Ru4ScZr5 (P4/mmm); r²SCAN; mean Bader basin volume V_Bader of Sc: 15.6 Å^3; mean Bader basin volume V_Bader of Zr: 16.4 Å^3; mean Bader basin volume V_Bader of Ru: 22.3 Å^3
Pt2SnBi (Pmmn); r²SCAN; incompressibility: 127 GPa
MnF4 (I41md); r²SCAN+U; NN Mn–F separation: 1.71 angstrom
CoNi2Cu (R-3m); r²SCAN; incompressibility: 205 GPa
FSr (Fddd); r²SCAN; reflectivity for light of wavelength 450 nm: 29 %; reflectivity for light of wavelength 550 nm: 46 %; reflectivity for light of wavelength 633 nm: 56 %; reflectivity for light of wavelength 650 nm: 57 %
Al2Br8Cu (C2/m); HSE06; largest absolute integrated magnetization in any Cu atomic sphere: 0.57 μB
Cl6PaTl (R-3); r²SCAN+rVV10; mean atomic volume: 31.7 Å³ per atom
Ni2YZn5 (Immm); r²SCAN; spectral extent of optical hyperbolicity: 0.00 eV; average interband dielectric loss factor ε″ over the 800–2500 nm band: 51
Ga2Ir4ScZn (P4/mmm); r²SCAN; E_f: -0.65 eV per atom
PaRb3Se8Y3 (R-3m); r²SCAN+rVV10; in-plane (ab) electron effective mass: 0.92 m₀; electron effective mass along [001]: 0.97 m₀
Cs3TbF6 (Fm-3m); r²SCAN (remark: 4f levels left out); ∂E_g/∂p: 52.9 meV/GPa; calculated band gap volume deformation potential: -1.56 eV; calculated derivative of the smallest direct gap with respect to ln V: -1.66 eV; modulus of hydrostatic compression: 29.5 GPa
Ca2CoLa6Ru (Fm-3m); r²SCAN; μ_Co: -0.30 μB; μ_Ru: 0.06 μB
Br6Fr2InY (Fm-3m); r²SCAN+rVV10; average QTAIM charge of Fr: 0.89 e; average QTAIM charge of Y: 2.07 e; average QTAIM charge of In: 0.75 e; average QTAIM charge of Br: -0.77 e
Mo4Ta3V (P4/mmm); r²SCAN; Im ε_inter at ħω = 0.5 eV: 51; Im ε_inter at ħω = 0.75 eV: 32; Im ε_inter at ħω = 1 eV: 29; Im ε_inter at ħω = 1.25 eV: 28; Im ε_inter at ħω = 1.5 eV: 24; Im ε_inter at ħω = 2 eV: 18
Pd4Sc3Zr (R-3m); r²SCAN; mean Bader basin volume V_Bader of Sc: 11.0 Å^3; mean Bader basin volume V_Bader of Zr: 14.1 Å^3; mean Bader basin volume V_Bader of Pd: 24.5 Å^3
NbPtCuZn (F-43m); r²SCAN; Im ε_inter at ħω = 0.5 eV: 2.1; Im ε_inter at ħω = 0.75 eV: 17; Im ε_inter at ħω = 1 eV: 21; Im ε_inter at ħω = 1.25 eV: 35; Im ε_inter at ħω = 1.5 eV: 49; Im ε_inter at ħω = 2 eV: 23
pyrochlore Nd2O7Tc2; r²SCAN; ΔE to next VB (same spin): 0.00 eV
C2GaSZr4 (P-6m2); r²SCAN; real part of the dielectric function at 633 nm: 2.0; imaginary permittivity ε″ at 633 nm: 15
ILi7N2 (R3m); r²SCAN; number of electrons in occupied 2p states per N atom: 5.0; N 2p-band center vs. VBM (occupied states): -0.66 eV; number of electrons in occupied 5p states per I atom: 5.6; I 5p-band center vs. VBM (occupied states): -3.66 eV
BiC2SnZr4 (P-6m2); r²SCAN; NN Zr–C separation: 2.32 angstrom; NN Zr–Sn separation: 3.11 angstrom; NN Zr–Bi separation: 3.14 angstrom
F8LiZn3 (Cm); r²SCAN; average QTAIM charge of Li: 0.93 e; average QTAIM charge of Zn: 1.63 e; average QTAIM charge of F: -0.73 e
LiS2Tl3 (C2/m); HSE06; calculated minimum direct band gap: 2.03 eV; calculated band-gap energy (incl. SOC): 1.43 eV; calculated direct band gap with SOC: 1.94 eV
NiRh2W (Pmmn); r²SCAN; 400–700 nm absorption cross section per volume of a sphere in water in the small-particle limit: 6.4 μm²/μm³; 700–1350 nm absorption cross section per volume of a sphere in water in the small-particle limit: 3.1 μm²/μm³
HfK2MgS4 (P2/m); r²SCAN; electron effective mass m_e* along the b direction: 0.26 m₀; [101]-direction electron mass: 1.0 m₀; conduction-band effective mass at 9° from [10−1]: 14 m₀
Bi2Hf6Ir (P-62m); r²SCAN; reflectivity for light of wavelength 450 nm: 51 %; reflectivity for light of wavelength 550 nm: 54 %; reflectivity for light of wavelength 633 nm: 56 %; reflectivity for light of wavelength 650 nm: 56 %
Ba5O10Sb2 (Cmc2_1); r²SCAN; electron effective mass m*: 0.47 m₀
Br3InLiNa (P2_1/m); r²SCAN+rVV10 shifted to the HSE06 gap; refractive index n for 589 nm light polarised at 36° to the c axis: 1.96; refractive index along the b axis at 589 nm: 2.00; refractive index at 589 nm for light polarized at 22° to a: 2.02
Al3CaPd2 (P6/mmm); r²SCAN; electronic density of states at the Fermi level N(E_F): 0.34 per eV per atom
CaIn2Sb (P4/mmm); r²SCAN+rVV10; spectral extent of optical hyperbolicity: 0.00 eV; average interband dielectric loss factor ε″ over the 800–2500 nm band: 55
C22H20CoN6O10 (P-1); r²SCAN+rVV10; m*_h,a: 12 m₀
C4H8N4O2 (P-1); r²SCAN+rVV10; conduction-band effective mass at 6° from [01−1]: 1.5 m₀; conduction-band effective mass at 15° from [1−1−1]: 5.1 m₀; electron effective mass in a direction tilted 19 degrees from the a axis: 20 m₀
Br6KNaOs (P-31c); HSE06; calculated minimum direct band gap: 1.51 eV